| compound | symmetry | system | method | remark | result |
|---|---|---|---|---|---|
| In8P4As3Sb | P3m1 | neutral interstitial indium (In(i)), 48-atom cell | OFR2 | - | calculated HOMO-LUMO energy gap ΔEHL 0.000 eV |
| Ca2LaAlN | P4/mmm | neutral La-on-Ca antisite, 30-atom cell, from the pure elements | r²SCAN+rVV10 | - | defect formation enthalpy ΔHf -0.7 eV |
| Rh2YAs2 | P4/nmm | - | PBEsol | without LO-TO splitting | maximum zone-center phonon frequency (no LO-TO splitting) 294 cm⁻¹ |
| SnHfSSe3 | Pm | two-dimensional crystal, 1 layer | r²SCAN+rVV10 | - | formation energy per atom -0.9 eV/atom |